According to r2SCAN, tetragonal CoPd3Zn4 [P4/mmm] has a shear modulus of 51.4 GPa, a Young modulus of 139 GPa, a Poisson's ratio of 0.35, a D_calc of 9.82 g/cm^3, a hydrostatic bulk modulus of 155 GPa and an elastic anisotropy (universal index) of 3.8.